| formula | system | method | remark | ICOHP averaged over the bonds from added F to its La neighbours (3 bonded, one or more over 0.6 Å higher than the F) [eV] | average F-La bond order (ICOBI) for added F bonded to 3 La (at least one of them more than 0.6 Å above the F) |
|---|---|---|---|---|---|
| fluorinated h-La2O3(0001) with F, rearranged, in which 5.0 O/nm² have each become 2 F | surface area of 1.20 nm² per cell | r²SCAN+rVV10 | from a provisional projection | -2.76 | 0.30 |